Simulation summary

otherwise H-passivated (110) surface of Si, band of the antisymmetric Si-H stretch of SiH3 bonded to Si (one mode per cell) at the reacting site after the step Si2H6(g) → SiH3* + SiH3* (at two bonded surface atoms (bare Si and bare Ge)), 1.3 nm² cell; DFT-PBEsol (remark: not checked against measurements; the product may have lower forms; rough, from few k-points); IR intensity per cell summed over both in-plane directions 68 km/mol
α-cristobalite SiO2(101) with a single-silanol density of 4.9 nm⁻², band of the Si-O stretch of OH bonded to Ru and Si (one mode per cell) at the reacting site before the step O-Ru(EtCp)* + N2H4 → O-Ru(NHNH2)* + EtCpH (earlier: Ru(EtCp)(dmpd) binds at O-H and loses dmpd as Hdmpd; dmpd = 2,4-dimethylpentadienyl), 1.6 nm² cell; rev-vdW-DF2 (remark: not checked against measurements); surface-normal component of the infrared intensity per cell 15 km/mol
β-Si3N4(0001) (NH2: 6.0 nm⁻², NH: 6.0 nm⁻²), band of the wag of CH2 bonded to two C (one mode per cell) at the reacting site after the step N-H* + Si(nPr)(OMe)3 → N-Si(nPr)(OMe)2* + MeOH, 1.5 nm² cell; DFT-PBEsol (remark: not checked against measurements; the product may have lower forms); surface-normal component of the infrared intensity per cell 1.8 km/mol
amorphous InGaZnO4 with a surface OH density of 6.9 nm⁻², band of the O-H stretch of hydrogen-bonded OH bonded to Ga and In (one mode per cell) at the reacting site before the step O-MoO2Cl* + H2O → O-MoO2(OH)* + HCl (earlier: MoO2Cl2 binds at O-H and loses Cl as HCl), 1.2 nm² cell; r2SCAN+rVV10 (remark: not checked against measurements; one small patch, and a learned potential made the glass); surface-normal component of the infrared intensity per cell 86 km/mol